Calculated properties

Calculations on a sheet of AlBN2 with SCAN yield a conduction band minimum below the vacuum level of 1.69 eV.
Calculations on a sheet of Sb4S3Te3 (Cm) (2 layers) with HSE06@PBE (remark: doubtful) yield a conduction band minimum below the vacuum level of 4.45 eV.
Calculations on monoclinic LiYO2(010) surface (P2_1/c) (d_slab = 15.2 Å) with DFT-PBEsol yield a conduction band minimum below the vacuum level of 1.52 eV.
With DFT-HSE06, we obtain for a (11-20) film of ScAlN2 (about 8 Å thick ({110} on the underlying cubic axes)) a conduction band minimum below the vacuum level of 2.50 eV.
With optB88-vdW, we obtain for a sheet of ordered AlSe0.5S0.5 (P6_3mc) (layer count 2) (remark: doubtful) a conduction band minimum below the vacuum level of 4.46 eV.
With DFT (LDA), we obtain for the (110) surface of SC16 GaAs (Pa-3) (7.3 Å film) (remark: doubtful: the cells may differ in a second way, such as a distortion that only some of them made, so their differences needn't come from the stated change) a conduction band minimum below the vacuum level of 4.45 eV. Experiment gives GaAs (F-43m) an electron affinity of 4.07 eV (single crystal, (110) face, photoelectric threshold minus gap).
Calculations on ordered GaAs0.5Sb0.5(11-20) surface (P3m1) (d_slab = 10.6 Å) with HSE06+D4 yield a conduction band minimum below the vacuum level of 3.73 eV.
With RPBE, we obtain for a sheet of WSSe (R3m) (layer count 3) (remark: doubtful) a conduction band minimum below the vacuum level of 3.15 eV.
With HSE06@PBE, we obtain for a sheet of BiSbSe2Te (P2/m) (layer count 2) a conduction band minimum below the vacuum level of 4.55 eV.
With HSE06@PBE, we obtain for the (110) surface of stishovite (SiO2) (P42/mnm) (5.9 Å film) a conduction band minimum below the vacuum level of 3.33 eV. Measurements on SiO2 (phase not stated) find an electron affinity of 0.9 eV.
Calculations on Se(S) (q = 0) (site 3 of 3) in a sheet of ordered PtSe0.25S1.75 (36-atom simulation cell) with DFT-PBE (remark: doubtful) yield a conduction band minimum below the vacuum level of 4.65 eV.
With rev-vdW-DF2, we obtain for a sheet of CoNiBr4 (P2/m) (1-layer) a conduction band minimum below the vacuum level of 5.95 eV.